{"compound": "polar orthorhombic (Pca21) HfO2 with Co on 6.25% of the cation sites and compensating vacancies on 3.12% of the O sites", "system": "stress-free, one quasi-random Hf30Co2O62 cell", "method": "r2SCAN+rVV10", "remark": "not checked against measurements", "average ion-clamped dielectric constant ε∞": 4.70}
{"compound": "P21/c HfO2 with 6.25% of the cations replaced by Ba, charge-balanced by O vacancies at 3.12% site concentration", "system": "stress-free, one quasi-random Hf30Ba2O62 cell", "method": "HSE06 hybrid DFT", "remark": "not checked against measurements", "average ion-clamped dielectric constant ε∞": 4.21}
{"compound": "monoclinic (P21/c) ZrO2 with Al on 3.12% of the cation sites, Sc on 3.12% of the cation sites and compensating vacancies on 1.56% of the O sites", "system": "stress-free, one quasi-random Zr30AlScO63 cell", "method": "r2SCAN+rVV10", "remark": "not checked against measurements", "average ion-clamped dielectric constant ε∞": 4.82}
{"compound": "P42/nmc tetragonal HfO2, La on 6.25% of cation sites, compensating O vacancies on 1.56% of O sites", "system": "clamped to the polar phase's (001) plane at -3% biaxial strain, in its own lowest orientation, one quasi-random Hf30La2O63 cell", "method": "DFT (PBEsol)", "remark": "not checked against measurements; the tetragonal cell is distorted, and is tetragonal only on average", "average ion-clamped dielectric constant ε∞": 5.17}
{"compound": "tetragonal P42/nmc phase of ZrO2 with Gd (12.5% of cation sites) and Si (6.25% of cation sites), charge-balanced by vacancies on 3.12% of the O sublattice", "system": "stress-free, one quasi-random Zr26Gd4Si2O62 cell", "method": "DFT-LDA", "remark": "not checked against measurements; the tetragonal cell is distorted, and is tetragonal only on average", "average ion-clamped dielectric constant ε∞": 5.27}
{"compound": "cation-anion co-doped m-HfO2 (P21/c), Nb on 6.25% of cation sites, N on 3.12% of anion sites", "system": "stress-free, one quasi-random Hf30Nb2O62N2 cell", "method": "DFT (PBEsol)", "remark": "not checked against measurements", "average ion-clamped dielectric constant ε∞": 5.20}
{"compound": "P42/nmc tetragonal ZrO2, Y on 6.25% of cation sites, compensating O vacancies on 1.56% of O sites", "system": "clamped to the polar phase's (001) plane at -1% biaxial strain, in its own lowest orientation, one quasi-random Zr30Y2O63 cell", "method": "DFT (PBEsol)", "remark": "not checked against measurements", "average ion-clamped dielectric constant ε∞": 5.48}
{"compound": "P42/nmc tetragonal ZrO2, Ga on 6.25% of cation sites, compensating O vacancies on 1.56% of O sites", "system": "clamped to the polar phase's (111) plane at -2% biaxial strain, in its own lowest orientation, one quasi-random Zr30Ga2O63 cell", "method": "DFT (PBEsol)", "remark": "not checked against measurements", "average ion-clamped dielectric constant ε∞": 5.45}
{"compound": "monoclinic (P21/c) Hf0.5Zr0.5O2 with C on 3.12% of the cation sites", "system": "stress-free, one quasi-random Zr16Hf15CO64 cell", "method": "HSE06 hybrid DFT", "remark": "not checked against measurements", "average ion-clamped dielectric constant ε∞": 4.32}
{"compound": "monoclinic P21/c ZrO2 co-doped with Sc (9.38%) and V (9.38%) on the cation sublattice", "system": "stress-free, one quasi-random Zr26Sc3V3O64 cell", "method": "HSE06 hybrid DFT", "remark": "not checked against measurements", "average ion-clamped dielectric constant ε∞": 4.65}
{"compound": "monoclinic (P21/c) Hf0.5Zr0.5O2 with Lu on 6.25% of the cation sites and Ta on 6.25% of the cation sites", "system": "stress-free, one quasi-random Hf14Zr14Lu2Ta2O64 cell", "method": "DFT-LDA", "remark": "not checked against measurements", "average ion-clamped dielectric constant ε∞": 5.17}
{"compound": "monoclinic (P21/c) HfO2 with Bi on 12.5% of the cation sites and compensating vacancies on 3.12% of the O sites", "system": "stress-free, one quasi-random Hf28Bi4O62 cell", "method": "r2SCAN meta-GGA", "remark": "not checked against measurements", "average ion-clamped dielectric constant ε∞": 4.69}
{"compound": "polar orthorhombic (Pca21) ZrO2 with Sm on 18.8% of the cation sites and compensating vacancies on 4.69% of the O sites", "system": "stress-free, one quasi-random Zr26Sm6O61 cell", "method": "DFT (PBEsol)", "remark": "not checked against measurements; the polar phase is strongly distorted", "average ion-clamped dielectric constant ε∞": 5.28}
{"compound": "P42/nmc tetragonal ZrO2, Lu on 6.25% of cation sites, compensating O vacancies on 1.56% of O sites", "system": "clamped to the polar phase's (111) plane at -2% biaxial strain, in its own lowest orientation, one quasi-random Zr30Lu2O63 cell", "method": "DFT (PBEsol)", "remark": "not checked against measurements", "average ion-clamped dielectric constant ε∞": 5.49}
{"compound": "tetragonal (P42/nmc) HfO2 with Sc on 3.12% of the cation sites and Ta on 3.12% of the cation sites", "system": "stress-free, one quasi-random Hf30ScTaO64 cell", "method": "DFT-LDA", "remark": "not checked against measurements; the cell is held, and may deform if free", "average ion-clamped dielectric constant ε∞": 5.25}
{"compound": "HfO2:Ti (3.12 cat%) in the monoclinic P21/c phase", "system": "stress-free, one quasi-random Hf31TiO64 cell", "method": "HSE06 hybrid DFT", "remark": "not checked against measurements", "average ion-clamped dielectric constant ε∞": 4.31}
{"compound": "polar Pca2₁ ZrO2 containing Pb on 3.12% of cation sites together with compensating O-site vacancies on 1.56% of O sites", "system": "stress-free, one quasi-random Zr31PbO63 cell", "method": "DFT-LDA", "remark": "not checked against measurements", "average ion-clamped dielectric constant ε∞": 5.57}
{"compound": "monoclinic (P21/c) ZrO2 with Ce on 12.5% of cation sites, the dopants filling adjacent cation planes in turn, normal to the polar phase's b axis", "system": "stress-free, Zr28Ce4O64 cell", "method": "HSE06 hybrid DFT", "remark": "not checked against measurements", "average ion-clamped dielectric constant ε∞": 4.63}
{"compound": "polar orthorhombic (Pca21) ZrO2 with V on 12.5% of the cation sites and compensating vacancies on 3.12% of the cation sites", "system": "stress-free, one quasi-random Zr27V4O64 cell", "method": "r2SCAN meta-GGA", "remark": "not checked against measurements", "average ion-clamped dielectric constant ε∞": 5.21}
{"compound": "polar orthorhombic (Pca21) Hf0.5Zr0.5O2 with N on 1.56% of the anion sites and F on 1.56% of the anion sites", "system": "stress-free, one quasi-random Hf16Zr16O62NF cell", "method": "DFT-LDA", "remark": "not checked against measurements", "average ion-clamped dielectric constant ε∞": 5.35}
{"compound": "polar orthorhombic (Pca21) HfO2 with Gd on 3.12% of the cation sites and F on 1.56% of the anion sites", "system": "stress-free, one quasi-random Hf31GdO63F cell", "method": "r2SCAN meta-GGA", "remark": "not checked against measurements", "average ion-clamped dielectric constant ε∞": 4.66}
{"compound": "monoclinic (P21/c) HfO2 with B on 12.5% of the cation sites and compensating vacancies on 3.12% of the O sites", "system": "stress-free, one quasi-random Hf28B4O62 cell", "method": "r2SCAN+rVV10", "remark": "not checked against measurements", "average ion-clamped dielectric constant ε∞": 4.28}
{"compound": "polar orthorhombic (Pca21) HfO2 with Cd on 3.12% of the cation sites and compensating vacancies on 1.56% of the O sites", "system": "stress-free, one quasi-random Hf31CdO63 cell", "method": "HSE06 hybrid DFT", "remark": "not checked against measurements", "average ion-clamped dielectric constant ε∞": 4.39}
{"compound": "N-doped monoclinic HfO2 (P21/c) with N on 6.25% of anion sites and charge-compensating vacancies on 3.12% of O sites", "system": "stress-free, Hf32O58N4 cell", "method": "DFT (PBEsol)", "remark": "not checked against measurements", "average ion-clamped dielectric constant ε∞": 5.10}